compound, space group, system, theory, computed energy band gap [eV]
LaZnAl, C2/m, -, HSE06, 0.00
Ba2SnBi2(100) surface, P4/mbm, t_film = 12.6 Å, HSE06, 0.00
BeCu, Pm-3m, "(110) surface, 9.4 Å film", r2SCAN, 0.00
MoPt4, I4/mmm, -, HSE06, 0.00
Zr2NbTe6, C2/m, "free-standing 2D crystal, 1-layer", LDA, 0.00
InSiO3, P-31m, -, DD-r2SCANH, 4.47
MoRu2, -, "slab cut parallel to the (0001) plane, thickness ≈ 13 Å", PBEsol, 0.00
ZrSe2Cl2, C2/m, "free-standing 2D crystal, 2 layers thick", r2SCAN+D3(BJ), 1.53